DFT results

At the DFT (r2SCAN) level, In₂ZnTa (space group P4/mmm) shows an energy of formation of 0.21 eV/atom.
According to r²SCAN+D3(BJ), barium orthostannate (space group Fddd) has an energy of formation of -2.56 eV/atom.
According to DFT (r2SCAN), Tl₅MgAu₆Ba₂ (space group Pm) has an energy of formation of -0.42 eV/atom.
According to r²SCAN+D3(BJ), SnTe2 (space group P63mc) has an energy of formation of -0.15 eV/atom.
According to rVV10, Si4H11NO2Te (space group Pmn21) has an energy of formation of -0.07 eV/atom.
According to MACE-MPA-0 (machine-learned potential), MgPdPtGe2 (space group I-4m2) has an energy of formation of -0.40 eV/atom.
According to TPSS, Ni₂Mo₂Ge₃Si (space group Pm) (remark: doubtful: it includes the strain energy of another functional's geometry) has an energy of formation of -0.14 eV/atom.
According to DFT (PBEsol), lithium hexafluoromolybdate(IV) (space group P312) has an energy of formation of -2.66 eV/atom.
At the AM05 level, CdCoRuV (space group P4mm) (remark: doubtful: it includes the strain energy of another functional's geometry) shows an energy of formation of -0.02 eV/atom.
At the DFT-LDA level, RuTi₃ (space group P4/mmm) shows an energy of formation of -0.36 eV/atom.
According to SevenNet-0 (machine-learned potential), ordered Ge₀.₈₇₅Si₀.₁₂₅ (space group P-4m2) has an energy of formation of -0.01 eV/atom.
According to hybrid DFT (HSE06), ZnCdCs₂F₆ (space group Fm-3m) has an energy of formation of -2.60 eV/atom.
At the DFT (PBEsol) level, MgZrBi (space group P4/nmm) shows an energy of formation of -0.41 eV/atom.
At the DFT (PBEsol) level, CuMgP (space group P4/nmm) shows an energy of formation of -0.45 eV/atom.
In experiments on CsCN (Pm-3m), the formation enthalpy is -27 kcal/mol (298 K). According to DFT-LDA, cesium cyanide (space group R3m) has an energy of formation of -0.29 eV/atom.
At the rVV10 level, Nb₂CSe₂ (space group R-3m) (initial space group R-3m) shows an energy of formation of -0.76 eV/atom.
According to hybrid DFT (HSE06), In₆Se₅ (space group C2/m) has an energy of formation of -0.39 eV/atom.
At the MS1 level, AuAgMg₂O₄ (space group Cmmm) (remark: doubtful: it includes the strain energy of another functional's geometry) shows an energy of formation of -1.43 eV/atom.
At the hybrid DFT (HSE06) level, Ti10PdPt (space group C2/m) shows an energy of formation of -0.27 eV/atom.
According to DFT-LDA, Al₃InN₂As₂ (space group Cm) (remark: doubtful: it includes the strain energy of another functional's geometry) has an energy of formation of -0.61 eV/atom.
At the DFT (r2SCAN) level, Ni₆FeSb (space group P4/mmm) (remark: doubtful: it includes the strain energy of another functional's geometry) shows an energy of formation of -0.10 eV/atom.
At the RPA@r²SCAN level, CoPtO₂ (space group R-3m) shows an energy of formation of -0.92 eV/atom.
According to RPA@r²SCAN, Al₂NbMo₃N₂ (space group P3m1) has an energy of formation of -0.35 eV/atom.
At the RPA@r²SCAN level, lithium metagermanate (space group Imm2) shows an energy of formation of -2.15 eV/atom.